r²SCAN+D3(BJ) gives Au2As4OF23 (P1) a length of lattice vector a of 5.825 angstrom, a unit-cell edge length b of 8.405 angstrom and a cell length c of 8.711 angstrom.
r2SCAN predicts that copper replacing gold in orthorhombic Sc₅Co₂Au (Fmmm, orthorhombic) (substitution level 1/4) has a length of lattice vector a of 9.669 angstrom, a unit-cell edge length b of 9.689 angstrom, a cell length c of 12.82 angstrom, an average nearest-neighbor distance at the 10-coordinate dopant site of 2.950 angstrom and a change in average atomic volume of -0.794 %.
r2SCAN predicts that germanium replacing aluminum in cubic AlVO₄ (F4̄3m, cubic) (substitution level 1/8) has a length of lattice vector a of 7.964 angstrom, an average nearest-neighbor distance at the 4-coordinate dopant site of 1.725 angstrom and a change in average atomic volume of 0.529 %.
r2SCAN predicts that rhombohedral Sn₃PtS₇Te (R3m, rhombohedral) has a length of lattice vector a of 7.582 angstrom and a cell length c of 17.68 angstrom.